When BaMnNiSbAs (space group #20) is calculated with SevenNet-l3i5 (machine-learned potential) (remark: doubtful: the cell and its end members may not have kept one structure), the energy of mixing from BaMnNiAs2 and BaMnNiSb2 in the I-4m2 structure is -7.388 meV/atom.